DFT results

* CH2OH on acac-precovered Ru(10-15) (1.8 acac/nm²), 1.69 nm² cell, acac: acetylacetonate: r²SCAN+rVV10//rev-vdW-DF2 (remark: the same calculation in rev-vdW-DF2 missed its lab check on clean surfaces) ΔE_form with CH4, H2O and H2 gases as the energy reference 0.17 eV
* interstitial chlorine in amorphous indium gallium oxide (In:Ga = 1:2), at a site where it rests at charge -1 as a chloride ion, with Cl bonded to Ga at 2.18 Å, Fermi level at the conduction band minimum, against ½Cl2: HSE (remark: a learned potential made the glass; not checked against measurements; one site in one model; includes a lasting rearrangement of the glass) ΔE_f (charge -1) -0.64 eV
* Ni(cyclo[CCHCHCHCH])(CH2CHCH2) adsorbed on Al-terminated NiAl(100): rev-vdW-DF2 (remark: this method missed its lab check; an adsorbate's ring lies on the surface, and has nearly left its metal) formation energy w.r.t. Ni(s) + CH4(g) + H2(g) 6.10 eV
* CH2 on acac-precovered Ir(111) (3.1 acac/nm²), 1.61 nm² cell, acac: acetylacetonate: rev-vdW-DF2 (remark: this method missed its lab check on clean surfaces; the layer rearranges into a lower form than its reference; the layer has a lower arrangement that the search missed; the search may have missed a lower arrangement of the layer) formation energy referenced to gas-phase CH4 and H2 0.98 eV